First-principles data

- OH-terminated amorphous Al2O3 (7.2 OH nm⁻²), Sn atom (bonded to 4 Cl, and to O of the surface) of intact adsorbed SnCl4, surface coverage 0.90 nm⁻²: r2SCAN ΔSCF on r2SCAN+rVV10 geometries (remark: its lab check passed, but had no case like this; one small patch, and a learned potential made the glass; the surface is metastable, as it has a lower form; its calibration, in a metal, may not carry over) core-level Sn 3d5/2 binding energy (from the vacuum level of the adsorbate-free surface, calibrated to one measured line) 492.62 eV
- OH-terminated α-cristobalite SiO2(101) bearing 4.9 single Si–OH groups per square nanometer, Sn atom (in C6H18N3O3Sn; bonded to 3 N, and to O of the surface) of the adsorbed product of the step O-Sn(NMe2)3* + O3 → O-Sn(NMe2)2(NMeCH2-OOOH)* (earlier: Sn(NMe2)4 binds at O-H and loses NMe2 as HNMe2), surface coverage 0.61 nm⁻²: HSE06 ΔSCF on r2SCAN+rVV10 geometries (remark: its lab check passed, but had no case like this; its calibration, in a metal, may not carry over; the product may have lower forms) core-level Sn 3d5/2 binding energy (from the vacuum level of the adsorbate-free surface, calibrated to one measured line) 492.96 eV
- bare non-crystalline InGaZnO4, Sn atom (bonded to 4 N, and to 2 O of the surface) of intact adsorbed Sn(NMe2)4, surface coverage 0.86 nm⁻²: PBEsol ΔSCF on r2SCAN+rVV10 geometries (remark: its lab check passed, but had no case like this; one small patch, and a learned potential made the glass; its calibration, in a metal, may not carry over) core-level Sn 3d5/2 binding energy (from the vacuum level of the adsorbate-free surface, calibrated to one measured line) 492.15 eV
- rutile SnO2(110) fluorinated to 4.7 bridging and 4.7 terminal F atoms nm⁻², surface Sn atom (bonded to F and 5 O; 1.9 Å below the surface's top heavy atom; one of 6 alike): r2SCAN ΔSCF on r2SCAN+rVV10 geometries (remark: its lab check passed, but had no case like this; its calibration, in a metal, may not carry over) core-level Sn 3d5/2 binding energy (from the vacuum level, calibrated to one measured line) 494.58 eV
- bare Si(100), with buckled dimers (p(2×2)), Sn atom (bonded to 4 N) of intact adsorbed Sn(NMe2)4, coverage 0.85 per nm²: HSE06 ΔSCF on r2SCAN+rVV10 geometries (remark: its lab check passed, but had no case like this; its calibration, in a metal, may not carry over; at best metastable, as a reacted form is lower; less sure, as electrons probably drifted into a level that the hole pulls down) core-level Sn 3d5/2 binding energy (from the vacuum level of the adsorbate-free surface, calibrated to one measured line) 491.69 eV
- O-precovered Ru(0001) (0.25 ML, hcp sites, 2×2), Sn atom (bonded to 4 N, and to 2 Ru of the surface) of intact adsorbed Sn(NMe2)4, surface coverage 0.99 nm⁻²: PBEsol ΔSCF on r2SCAN+rVV10 geometries (remark: its lab check passed, but had no case like this; its calibration, in a metal, may not carry over; at best metastable, as a reacted form is lower; a bond of the surface opens) core-level Sn 3d5/2 binding energy (from the Fermi level, calibrated to one measured line) 484.99 eV
- bare RuAl(110), Sn atom (in C6H18N3Sn; bonded to 3 N, and to Ru of the surface) of reacted Sn(NMe2)4 (split into C6H18N3Sn (on Al and Ru) and C2H6N (on Al and Ru)), coverage 1.00 per nm²: RPBE ΔSCF on r2SCAN+rVV10 geometries (remark: its lab check passed, but had no case like this; its calibration, in a metal, may not carry over; other products may be lower) core-level Sn 3d5/2 binding energy (from the Fermi level, calibrated to one measured line) 485.26 eV
- clean (010) face of orthorhombic NiSi (Pnma, shortest axis b), Sn atom (bonded to 4 Cl, and to Si of the surface) of intact adsorbed SnCl4, surface coverage 0.89 nm⁻²: r2SCAN ΔSCF on r2SCAN+rVV10 geometries (remark: its lab check passed, but had no case like this; the thin slab distorts; the surface is metastable, as it has a lower form; partly dissociated, with a bond stretched by over 18%; its calibration, in a metal, may not carry over; at best metastable, as a reacted form is lower) core-level Sn 3d5/2 binding energy (from the Fermi level, calibrated to one measured line) 486.53 eV
- clean (001)-oriented C54 TiSi2 surface, Sn atom (in C2H6NSn; bonded to N, and to Si of the surface) of reacted Sn(NMe2)4 (split into C2H6NSn (on Si and Ti), 2 × C2H6N (on Ti) and C2H6N (on Si)), surface coverage 0.64 nm⁻²: PBEsol ΔSCF on r2SCAN+rVV10 geometries (remark: its lab check passed, but had no case like this; the thin slab distorts; the surface is metastable, as it has a lower form; its calibration, in a metal, may not carry over; other products may be lower) core-level Sn 3d5/2 binding energy (from the Fermi level, calibrated to one measured line) 485.40 eV
- OH-terminated m-HfO2(-111) (terminal OH: 2.3 nm⁻², bridging OH: 2.3 nm⁻²), Sn atom (in C8H25N4Sn; bonded to 4 N, and to 2 O of the surface) of reacted Sn(NMe2)4 (turned into C8H25N4Sn (with H from the slab, on Hf and O)), surface coverage 0.76 nm⁻²: r2SCAN ΔSCF on r2SCAN+rVV10 geometries (remark: its lab check passed, but had no case like this; its calibration, in a metal, may not carry over; other products may be lower) core-level Sn 3d5/2 binding energy (from the vacuum level of the adsorbate-free surface, calibrated to one measured line) 491.95 eV
- bare CoSi2(111), ending in a Si-Co-Si trilayer, Sn atom (in C6H18N3Sn; bonded to 3 N, and to Co and 2 Si of the surface) of reacted Sn(NMe2)4 (split into C6H18N3Sn (on Co and Si) and C2H6N (on Si)), coverage 0.91 per nm²: r2SCAN ΔSCF on r2SCAN+rVV10 geometries (remark: its lab check passed, but had no case like this; its calibration, in a metal, may not carry over; other products may be lower) core-level Sn 3d5/2 binding energy (from the Fermi level, calibrated to one measured line) 486.07 eV
- gaseous tetramethyltin (SnMe4), Sn atom (bonded to 4 C), molecule in vacuo: r2SCAN ΔSCF on r2SCAN+rVV10 geometries (remark: its calibration, in a metal, may not carry over) core-level Sn 3d5/2 binding energy (from the vacuum level, calibrated to one measured line) 491.28 eV
- gaseous tetrakis(dimethylamido)tin (Sn(NMe2)4), Sn atom (bonded to 4 N), molecule in vacuo: r2SCAN ΔSCF on r2SCAN+rVV10 geometries (remark: its calibration, in a metal, may not carry over) core-level Sn 3d5/2 binding energy (from the vacuum level, calibrated to one measured line) 491.48 eV
- pristine Mo(110), Sn atom (in C4H12N2Sn; bonded to 2 N, and to 4 Mo of the surface) of reacted Sn(NMe2)4 (split into C4H12N2Sn (on Mo) and 2 × C2H6N (on Mo)), surface coverage 0.89 nm⁻²: r2SCAN ΔSCF on r2SCAN+rVV10 geometries (remark: its lab check passed, but had no case like this; its calibration, in a metal, may not carry over; other products may be lower) core-level Sn 3d5/2 binding energy (from the Fermi level, calibrated to one measured line) 485.16 eV
- gaseous tin tetraiodide (SnI4), Sn atom (bonded to 4 I), molecule in vacuo: HSE06 ΔSCF on r2SCAN+rVV10 geometries (remark: its calibration, in a metal, may not carry over) core-level Sn 3d5/2 binding energy (from the vacuum level, calibrated to one measured line) 493.93 eV
- gaseous tris(dimethylamido)(isopropyl)tin (Sn(iPr)(NMe2)3), Sn atom (bonded to 3 N and C), molecule in vacuo: r2SCAN ΔSCF on r2SCAN+rVV10 geometries (remark: its calibration, in a metal, may not carry over) core-level Sn 3d5/2 binding energy (from the vacuum level, calibrated to one measured line) 491.26 eV
- gaseous tin tetrachloride (SnCl4), Sn atom (bonded to 4 Cl), molecule in vacuo: r2SCAN ΔSCF on r2SCAN+rVV10 geometries (remark: its calibration, in a metal, may not carry over) core-level Sn 3d5/2 binding energy (from the vacuum level, calibrated to one measured line) 495.00 eV
- gaseous bis(acetylacetonato)tin (Sn(acac)2), Sn atom (bonded to 4 O), isolated molecule: r2SCAN ΔSCF on r2SCAN+rVV10 geometries (remark: its calibration, in a metal, may not carry over) core-level Sn 3d5/2 binding energy (from the vacuum level, calibrated to one measured line) 491.93 eV
- pristine Rh(111), Sn atom (bonded to 4 N, and to 2 Rh of the surface) of intact adsorbed Sn(NMe2)4, surface coverage 1.01 nm⁻²: PBEsol ΔSCF on r2SCAN+rVV10 geometries (remark: its lab check passed, but had no case like this; partly dissociated, with a bond stretched by over 18%; its calibration, in a metal, may not carry over; at best metastable, as a reacted form is lower) core-level Sn 3d5/2 binding energy (from the Fermi level, calibrated to one measured line) 484.99 eV